Computed values

According to DFT-PBEsol, NaCu7O4 [C2/m] has an average of the 2 shortest interatomic distances from the Na site of 2.177 Å.